{"formula": "the aqueous conversion of [In(C9H6NO)(H2O)4]²⁺ (octahedral, singlet, ligand bound by 1 phenolic O and 1 ring N) to [In(C9H6NO)(H2O)5]²⁺ (pentagonal bipyramidal, singlet, ligand bound by 1 phenolic O and 1 ring N)", "case": "balanced by liquid water; ligand, in any protonation state: 8-hydroxyquinolinate", "xc": "ωB97M-V/SMD//B3LYP-D4 with no outer waters", "remark": "not checked against measurements; a structure keeps a stray imaginary mode", "ΔG° at 25 °C [kJ/mol]": 15.4}
{"formula": "the aqueous conversion of [As(C3H3O4)(OH)2] (trigonal pyramidal, singlet, ligand bound by 1 carboxyl O, protonated at carboxyl O) to [As(C3H2O4)(OH)] (trigonal pyramidal, singlet, ligand bound by 2 carboxyl O)", "case": "balanced by liquid water; ligand, in any protonation state: malonate", "xc": "ωB97M-V/SMD//B3LYP-D4 with no outer waters", "remark": "not checked against measurements", "ΔG° at 25 °C [kJ/mol]": 10.3}
{"formula": "aqueous conversion of [Ti(C2H5O2)(OH)3] (distorted trigonal bipyramidal, singlet, ligand bound by 1 alcohol O and 1 alcohol OH, protonated at coordinated alcohol O) to [Ti(C2H5O2)(OH)3(H2O)2] (octahedral, singlet, ligand bound by 1 alcohol O, protonated at alcohol O)", "case": "balanced by liquid water; ligand, in any protonation state: ethylene glycol", "xc": "ωB97M-V/SMD//B3LYP-D4 with no outer waters", "remark": "not checked against measurements", "ΔG° at 25 °C [kJ/mol]": 31.6}
{"formula": "aqueous conversion of [Co(NO3)2(H2O)3] (octahedral, quartet, ligand bound by 3 O) to [Co(NO3)2(H2O)4] (octahedral, quartet, ligand bound by 2 O)", "case": "balanced by liquid water; ligand, in any protonation state: nitrate", "xc": "ωB97M-V/SMD//B3LYP-D4 with 12 explicit outer waters and a learned potential's vibrations", "remark": "not checked against measurements; unsure by about 10 kJ/mol", "ΔG° at 25 °C [kJ/mol]": 2.0}
{"formula": "aqueous conversion of [Fe(C5H7O2)(H2O)4]⁺ (octahedral, quintet, ligand bound by 2 carbonyl O) to [Fe(C5H7O2)(H2O)3]⁺ (trigonal bipyramidal, quintet, ligand bound by 2 carbonyl O)", "case": "balanced by liquid water; ligand, in any protonation state: acetylacetonate", "xc": "ωB97M-V/SMD//B3LYP-D4 with no outer waters", "remark": "not checked against measurements", "ΔG° at 25 °C [kJ/mol]": 14.2}
{"formula": "aqueous conversion of [CaF(H2O)7]⁺ (dodecahedral, singlet) to [CaF(H2O)5]⁺ (octahedral, singlet)", "case": "mass-balanced with liquid-phase water", "xc": "r2SCAN-D4/SMD//B3LYP-D4 with no outer waters", "remark": "not checked against measurements", "ΔG° at 25 °C [kJ/mol]": 5.5}
{"formula": "aqueous conversion of [Fe(C3H7NO2)(OH)(H2O)4]²⁺ (octahedral, sextet, ligand bound by 1 carboxyl O, protonated at amine N) to [Fe(C3H6NO2)(H2O)4]²⁺ (octahedral, sextet, ligand bound by 1 amine N and 1 carboxyl O)", "case": "balanced by liquid water; ligand, in any protonation state: L-alaninate", "xc": "ωB97M-V/SMD//B3LYP-D4 with no outer waters", "remark": "not checked against measurements", "ΔG° at 25 °C [kJ/mol]": 8.2}
{"formula": "aqueous conversion of [Hf(NO3)(OH)(H2O)5]²⁺ (dodecahedral, singlet, ligand bound by 2 O) to [Hf(NO3)(OH)(H2O)4]²⁺ (pentagonal bipyramidal, singlet, ligand bound by 2 O)", "case": "balanced by liquid water; ligand, in any protonation state: nitrate", "xc": "PBE0-D3(BJ)/SMD//B3LYP-D4 with no outer waters", "remark": "not checked against measurements", "ΔG° at 25 °C [kJ/mol]": -9.5}
{"formula": "aqueous conversion of [Ru(C6H4O2)2(H2O)2]⁻ (octahedral, doublet, ligand bound by 4 phenolic O) to [Ru(C6H4O2)(C6H5O2)(OH)(H2O)2]⁻ (octahedral, doublet, ligand bound by 3 phenolic O, protonated at phenolic O)", "case": "balanced by liquid water; ligand, in any protonation state: catecholate", "xc": "LC-ωPBE-D3(BJ)/SMD//B3LYP-D4 with no outer waters", "remark": "not checked against measurements", "ΔG° at 25 °C [kJ/mol]": 24.6}
{"formula": "aqueous conversion of [In(SO4)(OH)(H2O)4] (octahedral, singlet, ligand bound by 1 sulfuryl O) to [In(SO4)(OH)(H2O)5] (pentagonal bipyramidal, singlet, ligand bound by 1 sulfuryl O)", "case": "balanced by liquid water; ligand, in any protonation state: sulfate", "xc": "PBE0-D3(BJ)/SMD//B3LYP-D4 with no outer waters", "remark": "not checked against measurements", "ΔG° at 25 °C [kJ/mol]": 31.4}
{"formula": "aqueous conversion of [SiO(OH)3]⁻ (tetrahedral, singlet) to [Si(OH)5]⁻ (trigonal bipyramidal, singlet)", "case": "mass-balanced with liquid-phase water", "xc": "LC-ωPBE-D3(BJ)/SMD//B3LYP-D4 with no outer waters", "remark": "not checked against measurements", "ΔG° at 25 °C [kJ/mol]": 17.8}
{"formula": "aqueous conversion of [Sb(C3H2O4)(OH)2(H2O)]⁻ (seesaw, singlet, ligand bound by 1 carboxyl O) to [Sb(C3H2O4)(OH)2]⁻ (seesaw, singlet, ligand bound by 2 carboxyl O)", "case": "balanced by liquid water; ligand, in any protonation state: malonate", "xc": "ωB97M-V/SMD//B3LYP-D4 with no outer waters", "remark": "not checked against measurements", "ΔG° at 25 °C [kJ/mol]": -10.8}
{"formula": "aqueous conversion of [Zn(NH3)3(H2O)3]²⁺ (distorted octahedral, singlet) to [Zn(NH3)3(H2O)2]²⁺ (trigonal bipyramidal, singlet)", "case": "mass-balanced with liquid-phase water", "xc": "LC-ωPBE-D3(BJ)/SMD//B3LYP-D4 with no outer waters", "remark": "not checked against measurements", "ΔG° at 25 °C [kJ/mol]": -21.8}
{"formula": "the aqueous conversion of [Co(C2H4NO2)(OH)(H2O)3] (octahedral, quartet, ligand bound by 1 amine N and 1 carboxyl O) to [Co(C2H4NO2)(OH)(H2O)] (tetrahedral, quartet, ligand bound by 1 amine N and 1 carboxyl O)", "case": "balanced by liquid water; ligand, in any protonation state: glycinate", "xc": "PBE0-D3(BJ)/SMD//B3LYP-D4 with no outer waters", "remark": "not checked against measurements", "ΔG° at 25 °C [kJ/mol]": -8.6}
{"formula": "aqueous conversion of [AlF3(H2O)3] (octahedral, singlet) to [AlF3(H2O)] (tetrahedral, singlet)", "case": "mass-balanced with liquid-phase water", "xc": "PBE0-D3(BJ)/SMD//B3LYP-D4 with no outer waters", "remark": "not checked against measurements", "ΔG° at 25 °C [kJ/mol]": 6.0}
{"formula": "aqueous conversion of [VOF2(H2O)3] (distorted octahedral, doublet) to [VOF2(H2O)2] (trigonal bipyramidal, doublet)", "case": "mass-balanced with liquid-phase water", "xc": "r2SCAN-D4/SMD//B3LYP-D4 with no outer waters", "remark": "not checked against measurements", "ΔG° at 25 °C [kJ/mol]": -7.6}
{"formula": "aqueous conversion of [Co(C2H8N2)(OH)(H2O)3]⁺ (octahedral, quartet, ligand bound by 2 amine N) to [Co(C2H8N2)(OH)(H2O)2]⁺ (trigonal bipyramidal, quartet, ligand bound by 2 amine N)", "case": "balanced by liquid water; ligand, in any protonation state: ethylenediamine", "xc": "ωB97M-V/SMD//B3LYP-D4 with 12 explicit outer waters and a learned potential's vibrations", "remark": "not checked against measurements; unsure by about 10 kJ/mol", "ΔG° at 25 °C [kJ/mol]": 9.0}
{"formula": "aqueous conversion of [ZnBr(H2O)5]⁺ (octahedral, singlet) to [ZnBr(H2O)3]⁺ (tetrahedral, singlet)", "case": "mass-balanced with liquid-phase water", "xc": "PBE0-D3(BJ)/SMD//B3LYP-D4 with no outer waters", "remark": "not checked against measurements", "ΔG° at 25 °C [kJ/mol]": -5.3}
{"formula": "aqueous conversion of [TiO(NH3)(H2O)4]²⁺ (octahedral, singlet) to [Ti(NH3)(OH)2(H2O)3]²⁺ (octahedral, singlet)", "case": "mass-balanced with liquid-phase water", "xc": "r2SCAN-D4/SMD//B3LYP-D4 with no outer waters", "remark": "not checked against measurements", "ΔG° at 25 °C [kJ/mol]": -1.1}
{"formula": "aqueous conversion of [Ta(C4H2O4)(OH)3(H2O)] (octahedral, singlet, ligand bound by 2 carboxyl O) to [Ta(C4H2O4)(OH)3(H2O)2] (octahedral, singlet, ligand bound by 1 carboxyl O)", "case": "balanced by liquid water; ligand, in any protonation state: maleate", "xc": "ωB97M-V/SMD//B3LYP-D4 with no outer waters", "remark": "not checked against measurements", "ΔG° at 25 °C [kJ/mol]": 18.8}
{"formula": "aqueous conversion of [BiCl(OH)(H2O)4]⁺ (pentagonal pyramidal, singlet) to [BiCl(OH)(H2O)2]⁺ (seesaw, singlet)", "case": "mass-balanced with liquid-phase water", "xc": "PBE0-D3(BJ)/SMD//B3LYP-D4 with no outer waters", "remark": "not checked against measurements", "ΔG° at 25 °C [kJ/mol]": -8.1}
{"formula": "the aqueous conversion of [Ba(HO2)(H2O)8]⁺ (capped square antiprismatic, singlet, ligand bound by 1 O, protonated at O) to [Ba(HO2)(H2O)6]⁺ (square antiprismatic, singlet, ligand bound by 1 O and 1 OH, protonated at coordinated O)", "case": "balanced by liquid water; ligand, in any protonation state: peroxide", "xc": "ωB97M-V/SMD//B3LYP-D4 with no outer waters", "remark": "not checked against measurements", "ΔG° at 25 °C [kJ/mol]": -18.9}
{"formula": "aqueous conversion of [In(NH2OH)2(H2O)4]³⁺ (octahedral, singlet, ligand bound by 2 O on N, protonated at amine N ×2) to [In(NH2OH)2(H2O)5]³⁺ (capped octahedral, singlet, ligand bound by 2 O on N, protonated at amine N ×2)", "case": "balanced by liquid water; ligand, in any protonation state: hydroxylamine", "xc": "ωB97M-V/SMD//B3LYP-D4 with no outer waters", "remark": "not checked against measurements", "ΔG° at 25 °C [kJ/mol]": 14.0}
{"formula": "aqueous conversion of [Ni(C2HO4)(H2O)5]⁺ (octahedral, triplet, ligand bound by 1 carboxyl O, protonated at carboxyl O) to [Ni(C2HO4)(H2O)4]⁺ (octahedral, triplet, ligand bound by 2 carboxyl O, protonated at carboxyl O)", "case": "balanced by liquid water; ligand, in any protonation state: oxalate", "xc": "r2SCAN-D4/SMD//B3LYP-D4 with no outer waters", "remark": "not checked against measurements", "ΔG° at 25 °C [kJ/mol]": 0.9}
{"formula": "aqueous conversion of [Co(C2H4O7P2)(H2O)3]⁻ (octahedral, quintet, ligand bound by 1 alcohol O and 2 phosphoryl O, protonated at phosphoryl O) to [Co(C2H5O7P2)(OH)(H2O)3]⁻ (octahedral, singlet, ligand bound by 2 phosphoryl O, protonated at alcohol O and phosphoryl O)", "case": "balanced by liquid water; ligand, in any protonation state: 1-hydroxyethane-1,1-diphosphonate", "xc": "PBE0-D3(BJ)/SMD//B3LYP-D4 with no outer waters", "remark": "not checked against measurements; a ligand is largely a radical, so the oxidation state is only formal", "ΔG° at 25 °C [kJ/mol]": 59.6}
{"formula": "the aqueous conversion of [Cu(C2O4)(H2O)]⁻ (distorted T-shaped, singlet, ligand bound by 2 carboxyl O) to [Cu(C2O4)(H2O)2]⁻ (tetrahedral, singlet, ligand bound by 2 carboxyl O)", "case": "balanced by liquid water; ligand, in any protonation state: oxalate", "xc": "ωB97M-V/SMD//B3LYP-D4 with no outer waters", "remark": "not checked against measurements", "ΔG° at 25 °C [kJ/mol]": 14.0}
{"formula": "aqueous conversion of [Ru(C6H5O7)(H2O)3] (octahedral, doublet, ligand bound by 1 alcohol O and 2 carboxyl O, protonated at carboxyl O) to [Ru(C6H6O7)(OH)(H2O)3] (octahedral, doublet, ligand bound by 1 alcohol O and 1 carboxyl O, protonated at carboxyl O ×2)", "case": "balanced by liquid water; ligand, in any protonation state: citrate", "xc": "LC-ωPBE-D3(BJ)/SMD//B3LYP-D4 with no outer waters", "remark": "not checked against measurements", "ΔG° at 25 °C [kJ/mol]": 30.1}
{"formula": "aqueous conversion of [Al(C6H6O7)(H2O)3]⁺ (octahedral, singlet, ligand bound by 1 alcohol OH and 2 carboxyl O, protonated at carboxyl O and coordinated alcohol O) to [Al(C6H6O7)(H2O)4]⁺ (octahedral, singlet, ligand bound by 1 alcohol O and 1 carboxyl O, protonated at carboxyl O ×2)", "case": "balanced by liquid water; ligand, in any protonation state: citrate", "xc": "PBE0-D3(BJ)/SMD//B3LYP-D4 with no outer waters", "remark": "not checked against measurements", "ΔG° at 25 °C [kJ/mol]": 15.9}
{"formula": "the aqueous conversion of [In(C2H7NO)2(H2O)2]³⁺ (distorted octahedral, singlet, ligand bound by 2 alcohol OH and 2 amine N, protonated at coordinated alcohol O ×2) to [In(C2H7NO)2(H2O)3]³⁺ (octahedral, singlet, ligand bound by 1 alcohol OH and 2 amine N, protonated at alcohol O and coordinated alcohol O)", "case": "balanced by liquid water; ligand, in any protonation state: ethanolamine", "xc": "LC-ωPBE-D3(BJ)/SMD//B3LYP-D4 with no outer waters", "remark": "not checked against measurements", "ΔG° at 25 °C [kJ/mol]": 15.2}
{"formula": "aqueous conversion of [CdCl2(H2O)4] (octahedral, singlet) to [CdCl2(H2O)2] (tetrahedral, singlet)", "case": "mass-balanced with liquid-phase water", "xc": "ωB97M-V/SMD//B3LYP-D4 with no outer waters", "remark": "not checked against measurements", "ΔG° at 25 °C [kJ/mol]": -8.0}
{"formula": "the aqueous conversion of [Al(C2H3O3)(H2O)4]²⁺ (octahedral, singlet, ligand bound by 1 alcohol OH and 1 carboxyl O, protonated at coordinated alcohol O) to [Al(C2H3O3)(H2O)5]²⁺ (octahedral, singlet, ligand bound by 1 carboxyl O, protonated at alcohol O)", "case": "balanced by liquid water; ligand, in any protonation state: glycolate", "xc": "PBE0-D3(BJ)/SMD//B3LYP-D4 with no outer waters", "remark": "not checked against measurements", "ΔG° at 25 °C [kJ/mol]": 24.2}
{"formula": "the aqueous conversion of [GaCl5]²⁻ (trigonal bipyramidal, singlet) to [GaCl5(H2O)]²⁻ (octahedral, singlet)", "case": "balanced by liquid water", "xc": "LC-ωPBE-D3(BJ)/SMD//B3LYP-D4 with no outer waters", "remark": "not checked against measurements", "ΔG° at 25 °C [kJ/mol]": 30.8}